DFT results

Within r²SCAN+rVV10, K2NaCoCl6 in #87 is found to have a calculated E_gap of 1.75 eV. Ra2LaTaO6 in #164 was studied in r²SCANh, where its calculated E_gap equals 4.52 eV. Within HSEsol, LiLuO2 in #141 is found to have a calculated E_gap of 5.83 eV. Within HSE06 hybrid DFT, AgGaSiSe4 in I-4 is found to have a calculated E_gap of 2.64 eV. When AgGaSiSe4 (orthorhombic) is measured, the band gap is 2.63 eV.